1. tetragonal Ti<sub>5</sub>In<sub>3</sub> [#123]: r2SCAN meta-GGA rigidity modulus 58 GPa, E 148 GPa
2. monoclinic Li<sub>4</sub>HgS<sub>3</sub> [#12]: r2SCAN meta-GGA rigidity modulus 12.3 GPa, E 30 GPa
3. Zr2O3 [P42/nmc]: DFT (PBE) rigidity modulus 117 GPa, E 300 GPa
4. triclinic magnesium pyroborate: r2SCAN+rVV10 rigidity modulus 67 GPa, E 172 GPa; vs experiment: Mg2B2O5 (phase not stated): Young's modulus 264.6 GPa (single crystal, whisker, along whisker axis)
5. tetragonal RbAgPd<sub>2</sub>O<sub>4</sub> [#139]: r2SCAN meta-GGA rigidity modulus 29 GPa, E 79 GPa
6. monoclinic V<sub>5</sub>B<sub>4</sub>S<sub>4</sub> [#10]: DFT (PBE) rigidity modulus 129 GPa, E 299 GPa
7. D019 ZrNi<sub>3</sub> [#194]: r2SCAN meta-GGA rigidity modulus 78 GPa, E 205 GPa
8. hexagonal Ti<sub>6</sub>SnBAs [#174], non-spin-polarized: r2SCAN meta-GGA rigidity modulus 93 GPa, E 229 GPa
9. RbTl3(CO3)Cl2 [Pm]: r2SCAN+rVV10 rigidity modulus 9 GPa, E 25 GPa
10. monoclinic lithium fluoroborate [#9]: r2SCAN meta-GGA rigidity modulus 3 GPa, E 8 GPa
11. orthorhombic Mo<sub>3</sub>B<sub>2</sub> [#65]: r2SCAN meta-GGA rigidity modulus 189 GPa, E 472 GPa
12. Zn2Ru5Se10S2 [Pmn21]: r2SCAN meta-GGA rigidity modulus 74 GPa, E 185 GPa